optB88-vdW//rev-vdW-DF2 gives the H-transfer step from adsorbed CH3CH2OH to the Ir(111) surface, CH3CH2OH* → CH2CH2OH* + H* (remark: the same calculation in rev-vdW-DF2 missed its lab check) an activation barrier relative to the adsorbed reactant of 0.74 eV and an energy of the activated complex relative to the reactant in the gas phase of -0.08 eV.
HSE06 gives nitrogen-doped polar orthorhombic HfO2 (space group Pca2_1), N on 3.12% of anion sites, compensating V_O on 1.56% of O sites (stress-free, Hf32O61N2 cell) (remark: not checked against measurements) a theoretical energy gap (counting any defect levels) of 4.84 eV.
r²SCAN predicts that N on Al's site in wurtzite AlN (space group P63mc) (charge 0, Cs symmetry) has an average N–N bond length over 3 bonds to the defect N of 1.566 Å and a net integrated spin magnetization of 0 Bohr magnetons.
PBEsol on HSE06 geometries predicts that substitutional germanium complexed with interstitial nitrogen in diamond cubic Si (space group Fd-3m, #227) (charge 0, spin 1/2, about Cs symmetry, nucleus: N with 3 Si at 1.73 to 1.77 Å, part of the defect, 1.73 Å from the atom with the most spin) (remark: rough, as it's sensitive to the k-mesh) has an a_iso(¹⁴N) of 3.35 MHz and a ¹⁴N anisotropic hyperfine constant b (A∥ = a + 2b) of 0.59 MHz.